{"formula": "cubic Ba2WAlO6", "sg": "Fm-3m", "case": "Ga_Al, 1 in every 4 substituted", "xc": "r2SCAN+SOC", "density of states within about 0.4 eV of the Fermi energy [states/eV per atom]": 0.432}
{"formula": "tetragonal Mg2NiAg", "sg": "P4/mmm", "xc": "PBEsol", "minimum optical phonon frequency ω_min at the Γ point (imaginary modes negative) [1/cm]": 113.1}